Calculated properties

Na$_{3}$BiZn$_{2}$O$_{6}$ in C2/m by r²SCAN → mean atomic volume 11.6 A^3/atom
CaPt$_{2}$Al$_{2}$ in I4/mmm by r²SCAN → mean atomic volume 18.7 A^3/atom
(10$\bar{1}$1) Ag$_{3}$AuS$_{2}$ surface in R$\bar{3}$m by r²SCAN → γ$_{surf}$ 0.26 J m⁻²
ordered Zr$_{0.9375}$Ti$_{0.0625}$O$_{2}$ in P1, non-spin-polarized by r²SCAN → crystal density 5.70 g/cm3, E$_{coh}$ 7.48 eV per atom
Mg$_{2}$VO$_{3}$ in P$\bar{3}$m1, neutral oxygen-site vacancy (v$_{\mathrm{O}}$), O-rich conditions by r2SCAN+U → E$_{f}$ 6.40 eV
ZnPdPt$_{2}$O$_{6}$ in Cmmm, neutral oxygen-site vacancy (V$_{\mathrm{O}}$), O-rich conditions by r²SCAN → E$_{f}$ 2.48 eV
Nb3AlB8 in P6/mmm, (0001) surface by RPBE → RPBE adsorption energy of H -0.41 eV
(10$\bar{1}$4) ordered Ta$_{0.5}$Nb$_{0.5}$C surface in R$\bar{3}$m by r²SCAN (remark: on (10−14), O next to Ta, H to C) → r2SCAN final-state (FS) energy of H$_{2}$O split into neighbouring adsorbates -0.57 eV
(3 1 1) ScZrFe$_{4}$ surface in F$\bar{4}$3m by BEEF-vdW, on RPBE's structures → adsorption energy ΔE_H calculated with the BEEF-vdW functional -0.83 eV, adsorption energy ΔE_S calculated with the BEEF-vdW functional -3.38 eV, BEEF-vdW adsorption energy difference (H minus S) 2.54 eV
(1 0 0) CsCl-type ScAg surface by r²SCAN → γ$_{surf}$ 1.44 J m⁻²
Mg3In2Ge3 in Pnma, (101) surface by GGA-PBEsol → γ$_{surf}$ 0.63 J m⁻²
Ca8Y7Bi8SbSe32 in C2/m by HSEsol → ΔH$_{f}$ -1.44 eV per atom
Hf3ZnC2 in P63/mmc by r2SCAN+rVV10 (remark: with most of the surface rearranged) → elongation of the equilibrium morphology 1, flatness of the minimum-surface-energy crystal shape 1.04, area-averaged γ of the equilibrium crystal shape (ECS) 2.21 J m⁻², 5 nm particle formation energy -0.539 eV per atom, ECS sphericity 0.90
Sb$_{2}$AsS$_{2}$ in C2/m by r2SCAN+rVV10 → total magnetic moment per atom 0.00 μB/atom
chalcopyrite-type ZnGeP$_{2}$ by r2SCAN+rVV10 → E$_{form}$ of the lowest-energy stoichiometric antisite pair 1.07 eV
(0 1 3) NpNiIr surface in Imma by RPBE → RPBE adsorption energy of H -0.79 eV, RPBE adsorption energy of O -1.58 eV, DFT-RPBE ΔΔE_ads(H − O) 0.79 eV